Computed values

compound  space group  functional  result
WRu  P-1  DFT-r2SCAN  ρ_calc 16.07 g/cm^3; ⟨dNN⟩ 2.649 Å; a 2.757 Å; b 4.770 Å; c-axis length 5.247 Å; mean distance between the ruthenium site and the 12 closest atoms 2.743 Å
LiCu3  Pm-3m  DFT-r2SCAN  ρ_calc 7.117 g/cm^3; ⟨dNN⟩ 2.535 Å; a 3.586 Å; mean distance between the lithium site and the 12 closest atoms 2.535 Å
Fe6ZnSi  P4/mmm  DFT-PBEsol  ρ_calc 8.097 g/cm^3; ⟨dNN⟩ 2.410 Å; a 3.977 Å; c-axis length 5.557 Å; mean distance between the zinc site and the 14 closest atoms 2.605 Å
ordered In0.5Al0.5As0.25Sb0.75  R3m  DFT-r2SCAN  ρ_calc 4.923 g/cm^3; ⟨dNN⟩ 2.655 Å; a 4.413 Å; c-axis length 43.42 Å; mean distance between the arsenic site and the 4 closest atoms 2.595 Å
ordered CuBS0.5Te0.5Se  C2  DFT-r2SCAN  ρ_calc 5.611 g/cm^3; ⟨dNN⟩ 2.106 Å; a 10.93 Å; b 5.307 Å; c-axis length 5.344 Å; β angle of the conventional unit cell 117.0 deg
Pd2Cu2Zn  I4/mmm  DFT-r2SCAN  ρ_calc 10.25 g/cm^3; ⟨dNN⟩ 2.539 Å; a 2.909 Å; c-axis length 15.51 Å; mean distance between the copper site and the 12 closest atoms 2.658 Å
YAuCu  I4mm  DFT-r2SCAN  ρ_calc 10.03 g/cm^3; ⟨dNN⟩ 2.905 Å; a 3.619 Å; c-axis length 8.834 Å; mean distance between the gold site and the 14 closest atoms 3.139 Å
Rb2LaBiS4  P2/m  DFT-r2SCAN  ρ_calc 4.497 g/cm^3; ⟨dNN⟩ 2.996 Å; a 7.336 Å; b 4.244 Å; c-axis length 8.055 Å; β angle of the conventional unit cell 107.7 deg